First-principles data

AM05 predicts that a (10-10)-oriented film of potassium hexafluororhodate(IV) (K<sub>2</sub>RhF<sub>6</sub>) (around 10 Å in thickness) has a density of states within about 0.2 eV of the Fermi level of 0.820 states/eV per atom, a spin polarisation near the Fermi level of -96.40 % and a largest spin moment on one atom of 0.644 μB.
DFT (PBE) gives orthorhombic Hf<sub>3</sub>NbTi<sub>4</sub>Si<sub>8</sub> (space group Pmm2) a formation energy of -0.46 eV per atom.
RPBE predicts that the (111) face of L12 Co<sub>3</sub>Al (film thickness 4.1 Å) has a work function of 4.20 eV.
DFT (PBE) predicts that the (110) surface of AlTaO4 (space group I41md) (6.9 Å film) has a calculated smallest direct gap of 3.377 eV.
PET-MAD-S 1.6 (machine-learned potential) gives Sb substituting for Ge (next to 4 Ge) in Ge3Si (space group R3m) (1 in 48) a substitution energy of 0.72 eV.
DFT (PBEsol) gives K4ZnAsP (space group R3m) a volume of 33.9 Å³ per atom.
DFT (PBEsol) predicts that tetragonal Fe<sub>2</sub>CoNi<sub>2</sub> (space group I4/mmm) has a volume of 10.7 Å³ per atom.
DFT-LDA gives an isolated sheet of monoclinic HfZrSnSe<sub>6</sub> (space group Cm) (layer number N = 1) an ionization potential of 6.03 eV.